DFT results

Br3CrIn (space group P2_1/c, No. 14) was studied in r2SCAN+U+rVV10, where its net magnetic moment μ equals 0.0 μB/atom. Ba3FeN3 (space group P6_3/m, No. 176) was studied in r2SCAN, where its net magnetic moment μ equals 0.0 μB/atom. Within r2SCAN, Rb2Rh3S4 (space group Fmmm, No. 69) is found to have a net magnetic moment μ of 0.0 μB/atom. Within r2SCAN+U, CoCs2O6Te (space group C2/m, No. 12) is found to have a net magnetic moment μ of 0.1 μB/atom. Within r2SCAN, Nb6FeRh (space group I4/mmm) is found to have a net magnetic moment μ of 0.0 μB/atom. CaH8Mg2Mn (space group P-3m1, No. 164) was studied in r2SCAN, where its net magnetic moment μ equals 0.0 μB/atom. double perovskite La2NiO6Pt was studied in r2SCAN+U, where its net magnetic moment μ equals 0.0 μB/atom. MnNiPd6 (space group P4/mmm, No. 123) was studied in r2SCAN, where its net magnetic moment μ equals 0.9 μB/atom. NbZn5Zr4 (space group P4/mmm, No. 123) was studied in r2SCAN, where its net magnetic moment μ equals 0.0 μB/atom. Within r2SCAN, Se2Si2Y5 (space group Cmce, No. 64) is found to have a net magnetic moment μ of 0.2 μB/atom. Cl8Li2PaSn (space group P-1, No. 2) was studied in r2SCAN+rVV10, where its net magnetic moment μ equals 0.1 μB/atom. Within r2SCAN, Sc4MnRu3 (space group I4/mmm) is found to have a net magnetic moment μ of 0.0 μB/atom. Ba2CeCu2Te5 (space group C2/m) was studied in r2SCAN+rVV10, where its net magnetic moment μ equals 0.0 μB/atom. Within r2SCAN+U, Cl2I4K2Pu (space group C2/m, No. 12) is found to have a net magnetic moment μ of 0.0 μB/atom. Within r2SCAN+U+rVV10, BrCl7Ni3 (space group Cm, No. 8) is found to have a net magnetic moment μ of 0.4 μB/atom. Within r2SCAN+rVV10, La3PtTe2 (space group I4/mmm, No. 139) is found to have a net magnetic moment μ of 0.0 μB/atom. CoCs2F6Tl (space group Immm, No. 71) was studied in r2SCAN+U, where its net magnetic moment μ equals 0.0 μB/atom. In6O12Sb (space group R-3, No. 148) was studied in r2SCAN, where its net magnetic moment μ equals 0.1 μB/atom. Within r2SCAN+U, CdCoF6Li (space group C2/c, No. 15) is found to have a net magnetic moment μ of 0.0 μB/atom. Within r2SCAN+U+rVV10, Br8CdFe2Rb (space group C2/m, No. 12) is found to have a net magnetic moment μ of 0.8 μB/atom. Bi2CuF12 (space group P-1, No. 2) was studied in r2SCAN+rVV10, where its net magnetic moment μ equals 0.1 μB/atom. LaCoN (space group P42/mmc) was studied in r2SCAN, where its net magnetic moment μ equals 0.0 μB/atom. Within r2SCAN, FeGa2Rh3 (space group P4/mmm, No. 123) is found to have a net magnetic moment μ of 0.7 μB/atom. Within r2SCAN, ScMoN2 (space group R-3m) is found to have a net magnetic moment μ of 0.0 μB/atom. Within r2SCAN, Co4CuTi3 (space group R-3m, No. 166) is found to have a net magnetic moment μ of 0.0 μB/atom. BaIrTi (space group P4/nmm, No. 129) was studied in r2SCAN, where its net magnetic moment μ equals 0.0 μB/atom. Within r2SCAN+rVV10, Cr2MnRb2Se6 (space group C2/m, No. 12) is found to have a net magnetic moment μ of 0.8 μB/atom. Within r2SCAN+U, MgO12Pu3Tl2 (space group P-1, No. 2) is found to have a net magnetic moment μ of 0.1 μB/atom. Fe13Sn5Th4 (space group P4/mbm, No. 127) was studied in r2SCAN, where its net magnetic moment μ equals 1.5 μB/atom. Within r2SCAN, CeRhSb (space group Pnma) is found to have a net magnetic moment μ of 0.0 μB/atom. Within r2SCAN, AlO4Sr2 (space group I4/mmm, No. 139) is found to have a net magnetic moment μ of 0.1 μB/atom. Cl4Cu4O12Te5 (space group P4/n, No. 85) was studied in r2SCAN+U, where its net magnetic moment μ equals 0.0 μB/atom.